Simulation summary

formula, system, theory, remark, "F 1s binding energy (referenced to the vacuum level of the adsorbate-free surface, calibrated to one measured line) [eV]"
OH-terminated amorphous HfO2 (6.7 OH nm⁻²), "F atom (in CHF2; bonded to C, and to Hf of the surface) of reacted CF2 (turned into CHF2 (with H from the slab, on Hf and O)), adsorption density 0.84 nm⁻²", HSE06 ΔSCF on r2SCAN+rVV10 geometries, "its lab check passed, but had no case like this; one small patch, and a learned potential made the glass; other products may be lower", 690.89
bare TiO2 anatase (101) surface, "F atom (bonded to C, and to Ti of the surface) of intact adsorbed hexafluoroacetylacetone (enol), adsorption density 0.86 nm⁻²", r2SCAN ΔSCF on r2SCAN+rVV10 geometries, "its lab check passed, but had no case like this; at best metastable, as a reacted form is lower", 692.88
"bare Ge(100), with buckled dimers (p(2×2))", "F atom (in F4W; bonded to W; F-W 1.93 Å; one of 2 alike) of the adsorbed product of the step WF5* → WF4* + F* (earlier: WF6 dissociates at its bond to F), coverage 0.78 per nm²", PBEsol ΔSCF on r2SCAN+rVV10 geometries, "its lab check passed, but had no case like this; the product may have lower forms; less sure, as electrons probably drifted into a level that the hole pulls down", 688.65
"Si(111), with one Cl on each top Si atom", "F atom (bonded to Si of the surface; F-surface Si 1.60 Å) of reacted F2 (split into 2 × F (on Si)), coverage 0.87 per nm²", PBEsol ΔSCF on r2SCAN+rVV10 geometries, other products may be lower, 690.44